Computed values

MACE-MPA-0 (machine-learned potential) run on Mg₂ZrRh₄Ge [P4/mmm, #123] finished: Hill shear modulus = 63.56 GPa, polycrystalline Young's modulus (Hill) = 168.7 GPa, elastic stiffness coefficient c11 = 245.3 GPa, elastic stiffness coefficient c12 = 92.54 GPa, elastic stiffness coefficient c13 = 141.4 GPa, elastic stiffness coefficient c33 = 227.6 GPa
PET-OMat-S (machine-learned potential) run on W₅RuNi₂ [P4̄m2, #115] finished: Hill shear modulus = 104.5 GPa, polycrystalline Young's modulus (Hill) = 278.2 GPa, elastic stiffness coefficient c11 = 535.7 GPa, elastic stiffness coefficient c12 = 129.8 GPa, elastic stiffness coefficient c13 = 153.7 GPa, elastic stiffness coefficient c33 = 520.2 GPa
PET-OMAD-S (machine-learned potential) run on PtSbSe [Pmn21] finished: Hill shear modulus = 24.04 GPa, polycrystalline Young's modulus (Hill) = 66.81 GPa, ΔE relative to P213 = 27.98 meV per atom, νH = 0.389, longitudinal sound speed in the polycrystalline material = 3.657 km/s, S-wave velocity of the polycrystalline material = 1.557 km/s
MACE-MPA-0 (machine-learned potential) run on MnRuRhGe [F-43m] finished: Hill shear modulus = 85.74 GPa, polycrystalline Young's modulus (Hill) = 229.2 GPa, elastic stiffness coefficient c11 = 310.2 GPa, elastic stiffness coefficient c12 = 195.1 GPa, elastic stiffness coefficient c44 = 112.0 GPa, νH = 0.336
MACE-MPA-0 (machine-learned potential) run on Mn₂Ta₅ [I4/mmm, #139] finished: Hill shear modulus = 43.37 GPa, polycrystalline Young's modulus (Hill) = 121.4 GPa, elastic stiffness coefficient c11 = 270.9 GPa, elastic stiffness coefficient c12 = 183.2 GPa, elastic stiffness coefficient c13 = 160.5 GPa, elastic stiffness coefficient c33 = 261.6 GPa
PET-OMat-S (machine-learned potential) run on ScTi₂InN [P4/mmm, #123] finished: Hill shear modulus = 65.21 GPa, polycrystalline Young's modulus (Hill) = 167.4 GPa, elastic stiffness coefficient c11 = 219.2 GPa, elastic stiffness coefficient c12 = 112.2 GPa, elastic stiffness coefficient c13 = 74.21 GPa, elastic stiffness coefficient c33 = 206.2 GPa
MACE-MPA-0+D3(BJ) (machine-learned potential) run on Y3NbO7 [Pnma] finished: Hill shear modulus = 69.60 GPa, polycrystalline Young's modulus (Hill) = 177.8 GPa, νH = 0.277, longitudinal sound speed in the polycrystalline material = 6.526 km/s, S-wave velocity of the polycrystalline material = 3.622 km/s, Debye temperature derived from elastic moduli = 505.4 K; vs expt.: Y3NbO7 (Fm-3m): Young's modulus 236 GPa
MACE-MPA-0 (machine-learned potential) run on Hf₄GaGeC₂ [P6̄m2, #187] finished: Hill shear modulus = 87.06 GPa, polycrystalline Young's modulus (Hill) = 218.1 GPa, elastic stiffness coefficient c11 = 267.1 GPa, elastic stiffness coefficient c12 = 102.9 GPa, elastic stiffness coefficient c13 = 92.95 GPa, elastic stiffness coefficient c33 = 218.3 GPa